First-principles data

1. Nb2B3Cl in Cmcm: r2SCAN+rVV10 crystallographic density Dx 5.68 g/cm3, formation energy ΔEcp relative to the most competing phases 56 meV/atom, cohesive energy Ec 6.56 eV atom⁻¹, density of states at the Fermi level 0.29 per eV per atom